Simulation summary

Compound & Space group & Case & Theory & Remark & Result \\
\hline
Fe7Co2 & P-3m1 & - & LDA & - & density of states N(E) averaged over approximately E_F ± 0.2 eV 0.863 states/eV per atom; spin polarization near the Fermi level 8.04 %; maximum site-projected spin moment 2.435 Bohr magnetons \\
Ag2Cu7 & Immm, no. 71 & - & r2SCAN-L & - & density of states N(E) averaged over approximately E_F ± 0.2 eV 0.275 states/eV per atom \\
RuNi2Ga3 & P4/mmm, no. 123 & (1 0 1) slab, d_slab = 8.4 Å & HSE06 & - & density of states N(E) averaged over approximately E_F ± 0.2 eV 0.297 states/eV per atom \\
Ir2In3 & P-3m1 & (0001) surface, 5.5 Å film & HSE06 & doubtful & density of states N(E) averaged over approximately E_F ± 0.2 eV 0.455 states/eV per atom \\
ScRu2Bi & - & (110) film, about 9 Å thick, with Os for the outermost Ru & r2SCAN & - & density of states N(E) averaged over approximately E_F ± 0.2 eV 0.708 states/eV per atom \\
NiNbGe2 & P4/nmm, no. 129 & - & PBEsol & - & density of states N(E) averaged over approximately E_F ± 0.2 eV 0.648 states/eV per atom; spin polarization near the Fermi level -5.28 %; maximum site-projected spin moment 0.237 Bohr magnetons \\
Ti4Nb4Zn & I4/mmm, no. 139 & (1 0 0) slab, d_slab = 18.7 Å & PBEsol & - & density of states N(E) averaged over approximately E_F ± 0.2 eV 1.247 states/eV per atom \\
Ba5Sr4Mg & P4/mmm, no. 123 & (1 0 1) slab, d_slab = 12.9 Å & PBEsol & - & density of states N(E) averaged over approximately E_F ± 0.2 eV 1.634 states/eV per atom \\
molybdenum(III) oxide & - & thin film exposing the (10-11) face, ca. 10 Å thick, outermost oxygen exchanged for sulfur & r2SCAN & - & density of states N(E) averaged over approximately E_F ± 0.2 eV 0.349 states/eV per atom \\
LaYAgZn & P4mm, no. 99 & (1 1 0) slab, d_slab = 10.2 Å & EV93 & - & density of states N(E) averaged over approximately E_F ± 0.2 eV 1.100 states/eV per atom \\
Zr2RhNi6 & C2/m & (001) surface, 6.0 Å film & LDA & - & density of states N(E) averaged over approximately E_F ± 0.2 eV 1.661 states/eV per atom \\
MoPt3 & I4/mmm, no. 139 & (1 0 0) slab, d_slab = 3.9 Å & r2SCAN & - & density of states N(E) averaged over approximately E_F ± 0.2 eV 1.017 states/eV per atom \\
Zr2Ga & P63/mmc, no. 194 & (10-10) slab, d_slab = 12.5 Å & LDA & - & density of states N(E) averaged over approximately E_F ± 0.2 eV 1.213 states/eV per atom \\
WSi & P4/nmm, no. 129 & (1 1 0) slab, d_slab = 11.2 Å & HISS & - & density of states N(E) averaged over approximately E_F ± 0.2 eV 0.277 states/eV per atom \\
Cr8Ru & I4/mmm, no. 139 & - & HSE06 & - & density of states N(E) averaged over approximately E_F ± 0.2 eV 0.619 states/eV per atom \\
Hf2Ni4ZnGa & P-3m1, no. 164 & - & HSE06 & - & density of states N(E) averaged over approximately E_F ± 0.2 eV 0.515 states/eV per atom \\
Ni2AuSn & I4/mmm, no. 139 & (1 0 1) slab, d_slab = 13.2 Å & HSE06 & - & density of states N(E) averaged over approximately E_F ± 0.2 eV 0.401 states/eV per atom \\
Hf5Bi4 & I4/m, no. 87 & (0 0 1) slab, d_slab = 3.8 Å & r2SCAN+D3(BJ) & - & density of states N(E) averaged over approximately E_F ± 0.2 eV 1.137 states/eV per atom \\
V5Ge & Cmmm, no. 65 & (0 1 0) slab, d_slab = 12.2 Å & optB88-vdW & - & density of states N(E) averaged over approximately E_F ± 0.2 eV 1.233 states/eV per atom \\
LaIrSbO & P4/nmm, no. 129 & (1 0 0) slab, d_slab = 6.3 Å & HSEsol+SOC & - & density of states N(E) averaged over approximately E_F ± 0.2 eV 0.300 states/eV per atom \\
bcc chromium & - & (3 1 1) slab, d_slab = 8.9 Å & r2SCAN & - & density of states N(E) averaged over approximately E_F ± 0.2 eV 0.751 states/eV per atom \\
Pd13Si2 & P-1, no. 2 & (0 1 0) slab, d_slab = 12.0 Å & WC & - & density of states N(E) averaged over approximately E_F ± 0.2 eV 0.785 states/eV per atom \\
Na2Cu2CrTe4 & C2/m, no. 12 & - & LDA & - & density of states N(E) averaged over approximately E_F ± 0.2 eV 0.342 states/eV per atom; spin polarization near the Fermi level 16.66 %; maximum site-projected spin moment 3.284 Bohr magnetons \\
HfZrBi & Pnma, no. 62 & (0 0 1) slab, d_slab = 14.2 Å & HISS+SOC & - & density of states N(E) averaged over approximately E_F ± 0.2 eV 0.688 states/eV per atom \\